Sr$_{2}$LaTa$_{3}$O$_{11}$ in Immm, orthorhombic by HSE06 → calculated energy gap 4.62 eV
CaSO4 in P3121, no spin by r²SCAN → calculated energy gap 6.32 eV
MgCdS2 in F-43m by HSE06 → calculated energy gap 3.04 eV
Al3Pt2Sm in P6/mmm by PBE (remark: 4f levels left out) → calculated energy gap 0.00 eV
Ti$_{3}$N$_{3}$IBr$_{2}$ in Pmmn, orthorhombic by r²SCAN+rVV10 → calculated energy gap 0.78 eV
KTlCl$_{4}$ in I4$_{1}$/a, tetragonal by HSE06 → calculated energy gap 3.65 eV
La$_{2}$O$_{2}$(SO$_{4}$) in C2/c, monoclinic by PBE0 → calculated energy gap 7.63 eV [experiment: band gap 5.3 eV (monoclinic)]
Rb2PdI3Cl in Amm2 by HSE06 → calculated energy gap 1.76 eV